Within DFT-HSE06, PtZn4Ag4 (Cm) (remark: doubtful: the cell and its end members may not have kept one structure) is found to have a formation energy referenced to the I4/mmm phases of PtZn8 and PtAg8 of -56.69 meV per atom.